| compound | system | theory | remark | surface stress component parallel to the 5.04 Å lattice vector (positive = tensile) [N/m] | surface stress perpendicular to the 5.04 Å cell edge (tensile positive) [N/m] | shear surface stress abs(f12) (axis 1 along the 5.04 Å lattice vector) [N/m] |
|---|---|---|---|---|---|---|
| unsupported 2-cation-layer HfO₂ (110) slab cleaved from the tetragonal P42/nmc phase | indices defined for lattice constants 3.6, 3.6, 5.2 Å, nothing adsorbed, not allowed to lower its symmetry | r2SCAN+rVV10 | not checked against measurements; keeps its phase only while its symmetry is held | 3.98 | 0.61 | 0.00 |
| isolated slab with 8 metal-atom layers built from bulk ferroelectric Pca21 Hf₀.₅Zr₀.₅O₂ in the (101) orientation | P ∥ c, alternating Hf/Zr planes, 1 × (NH₂⁻ on the P+ face, H⁺ on the P− face) adsorbed per 37 Å² | r2SCAN+rVV10 | not checked against measurements | 0.25 | 4.85 | 1.09 |